{"formula": "(100) tetragonal Al5Ni2Ti surface", "sg": "No. 139", "case": "3.9 Å thick layer", "xc": "HSE12s", "remark": "doubtful: it includes the strain energy of another functional's geometry", "surface energy σ [J/m^2]": 1.95}
{"formula": "(010) monoclinic Zn2CaRb2S4 surface", "sg": "No. 12", "case": "4.0 Å thick layer", "xc": "HSE06 hybrid DFT", "surface energy σ [J/m^2]": 0.33}